First-principles data

diamond cubic Si in Fd-3m, Zn on Si's site, charge -2, no free-carrier scattering, 1e20 defects/cm³
functional: HSE06 (partly with r²SCAN force constants) + T-matrix and Boltzmann transport
remark: the same calculation in r2SCAN missed its lab check on dopants that give free carriers
average phonon-defect scattering rate at 1 THz: 0.11 ns⁻¹
average phonon-defect scattering rate at 1.5 THz: 0.71 ns⁻¹
average phonon-defect scattering rate at 2 THz: 3.9 ns⁻¹
average phonon-defect scattering rate at 3 THz: 270 ns⁻¹
average phonon-defect scattering rate at 4 THz: 120 ns⁻¹
average phonon-defect scattering rate at 6 THz: 95 ns⁻¹

MgO in Fm-3m, Ni on Mg's site, neutral, 2 unpaired electrons, 1e20 defects/cm³
functional: HSE06 (partly with r²SCAN force constants) + T-matrix and Boltzmann transport
remark: the same calculation in r2SCAN missed its lab check; leaves out scattering by the defect's spin or reorientation
average phonon-defect scattering rate at 2 THz: 0.23 ns⁻¹
average phonon-defect scattering rate at 3 THz: 1.5 ns⁻¹
average phonon-defect scattering rate at 4 THz: 6.8 ns⁻¹
average phonon-defect scattering rate at 6 THz: 110 ns⁻¹
average phonon-defect scattering rate at 8 THz: 45 ns⁻¹
average phonon-defect scattering rate at 12 THz: 23 ns⁻¹

rutile GeO₂ in No. 136, P replacing Ge (PGe), charge state +1, free-carrier scattering neglected, defect concentration 1 × 10²⁰ cm⁻³
functional: HSE06 (partly with r²SCAN force constants) + T-matrix and Boltzmann transport
remark: the same calculation in r2SCAN missed its lab check on dopants that give free carriers; the defect's scattering is probably a little low
average phonon-defect scattering rate at 1.5 THz: 0.16 ns⁻¹
average phonon-defect scattering rate at 2 THz: 0.53 ns⁻¹
average phonon-defect scattering rate at 3 THz: 3.2 ns⁻¹
average phonon-defect scattering rate at 4 THz: 14 ns⁻¹
average phonon-defect scattering rate at 6 THz: 62 ns⁻¹
average phonon-defect scattering rate at 8 THz: 86 ns⁻¹

4H-SiC in P63mc, Be on C's site, 4H polytype, quasi-cubic (k) C site, charge +4, Be relaxed off the site, like an interstitial beside a vacancy, no free-carrier scattering, 1e20 defects/cm³
functional: PBEsol (partly with r²SCAN force constants) + T-matrix and Boltzmann transport
remark: the same calculation in r2SCAN missed its lab check on dopants that give free carriers; the defect's scattering is probably a little low; from a small supercell, whose images affect the defect strongly
average phonon-defect scattering rate at 2 THz: 0.35 ns⁻¹
average phonon-defect scattering rate at 3 THz: 2.7 ns⁻¹
average phonon-defect scattering rate at 4 THz: 61 ns⁻¹
average phonon-defect scattering rate at 6 THz: 200 ns⁻¹
average phonon-defect scattering rate at 8 THz: 120 ns⁻¹
average phonon-defect scattering rate at 12 THz: 160 ns⁻¹

α-Al₂O₃, Rh replacing Al (RhAl), electrically neutral, 1x10^20 defects/cc
functional: HSE06 (partly with r²SCAN force constants) + T-matrix and Boltzmann transport
remark: the same calculation in r2SCAN missed its lab check
average phonon-defect scattering rate at 2 THz: 0.83 ns⁻¹
average phonon-defect scattering rate at 3 THz: 4.9 ns⁻¹
average phonon-defect scattering rate at 4 THz: 20 ns⁻¹
average phonon-defect scattering rate at 6 THz: 130 ns⁻¹
average phonon-defect scattering rate at 8 THz: 100 ns⁻¹
average phonon-defect scattering rate at 12 THz: 92 ns⁻¹

C in Fd-3m, S on C's site, charge +2, no free-carrier scattering, 1e20 defects/cm³
functional: r²SCAN + T-matrix and Boltzmann transport
remark: this method missed its lab check on dopants that give free carriers
average phonon-defect scattering rate at 4 THz: 0.15 ns⁻¹
average phonon-defect scattering rate at 6 THz: 0.84 ns⁻¹
average phonon-defect scattering rate at 8 THz: 3.3 ns⁻¹
average phonon-defect scattering rate at 12 THz: 55 ns⁻¹
average phonon-defect scattering rate at 16 THz: 140 ns⁻¹
average phonon-defect scattering rate at 24 THz: 72 ns⁻¹

beta-Ga₂O₃, interstitial Li (Liᵢ), charge state +1, free-carrier scattering neglected, defect concentration 1 × 10²⁰ cm⁻³
functional: PBEsol (partly with r²SCAN force constants) + T-matrix and Boltzmann transport
remark: the same calculation in r2SCAN missed its lab check on dopants that give free carriers; the defect's scattering is probably a little low; the longest shear waves are probably too slow
average phonon-defect scattering rate at 1 THz: 0.28 ns⁻¹

BN in F-43m, interstitial Na, charge +1, no free-carrier scattering, 1e20 defects/cm³
functional: r²SCAN + T-matrix and Boltzmann transport
remark: this method missed its lab check on dopants that give free carriers; the defect's scattering is probably a little low
average phonon-defect scattering rate at 3 THz: 0.78 ns⁻¹
average phonon-defect scattering rate at 4 THz: 2.8 ns⁻¹
average phonon-defect scattering rate at 6 THz: 21 ns⁻¹
average phonon-defect scattering rate at 8 THz: 120 ns⁻¹
average phonon-defect scattering rate at 12 THz: 290 ns⁻¹
average phonon-defect scattering rate at 16 THz: 190 ns⁻¹

m-HfO₂, Al replacing Hf (AlHf), charge state +1, free-carrier scattering neglected, defect concentration 1 × 10²⁰ cm⁻³
functional: PBEsol (partly with r²SCAN force constants) + T-matrix and Boltzmann transport
remark: the same calculation in r2SCAN missed its lab check on dopants that give free carriers; the defect's scattering is probably a little low; the host's anharmonic force constants fit less well than usual; rough, as a distortion around the defect is nearly unstable
average phonon-defect scattering rate at 1.5 THz: 36 ns⁻¹
average phonon-defect scattering rate at 2 THz: 97 ns⁻¹
average phonon-defect scattering rate at 3 THz: 67 ns⁻¹
average phonon-defect scattering rate at 4 THz: 94 ns⁻¹
average phonon-defect scattering rate at 6 THz: 110 ns⁻¹
average phonon-defect scattering rate at 8 THz: 120 ns⁻¹

AlN, Mn replacing Al (MnAl), charge state -1, 5 unpaired electrons, free-carrier scattering neglected, defect concentration 1 × 10²⁰ cm⁻³
functional: r²SCAN + T-matrix and Boltzmann transport
remark: this method missed its lab check on dopants that give free carriers; the defect's scattering is probably a little low; leaves out scattering by the defect's spin or reorientation
average phonon-defect scattering rate at 2 THz: 0.38 ns⁻¹
average phonon-defect scattering rate at 3 THz: 3.2 ns⁻¹
average phonon-defect scattering rate at 4 THz: 31 ns⁻¹
average phonon-defect scattering rate at 6 THz: 150 ns⁻¹
average phonon-defect scattering rate at 8 THz: 81 ns⁻¹
average phonon-defect scattering rate at 12 THz: 94 ns⁻¹

GaN, F replacing N (FN), 1×10²⁰ cm⁻³ neutral defects, fluorine relaxed off-site into a vacancy–interstitial-like configuration
functional: HSE06 (partly with r²SCAN force constants) + T-matrix and Boltzmann transport
remark: the same calculation in r2SCAN missed its lab check; rough, as an atom is too loosely held to be harmonic
average phonon-defect scattering rate at 1 THz: 0.64 ns⁻¹
average phonon-defect scattering rate at 1.5 THz: 6.7 ns⁻¹
average phonon-defect scattering rate at 2 THz: 150 ns⁻¹
average phonon-defect scattering rate at 3 THz: 100 ns⁻¹
average phonon-defect scattering rate at 4 THz: 57 ns⁻¹
average phonon-defect scattering rate at 6 THz: 64 ns⁻¹

zinc-blende AlP in F-43m, Cl on P's site, charge +2, no free-carrier scattering, 1e20 defects/cm³
functional: HSE06 (partly with r²SCAN force constants) + T-matrix and Boltzmann transport
remark: the same calculation in r2SCAN missed its lab check on dopants that give free carriers; the defect's scattering is probably a little low
average phonon-defect scattering rate at 1 THz: 0.47 ns⁻¹
average phonon-defect scattering rate at 1.5 THz: 3.6 ns⁻¹
average phonon-defect scattering rate at 2 THz: 29 ns⁻¹
average phonon-defect scattering rate at 3 THz: 46 ns⁻¹
average phonon-defect scattering rate at 4 THz: 29 ns⁻¹
average phonon-defect scattering rate at 6 THz: 44 ns⁻¹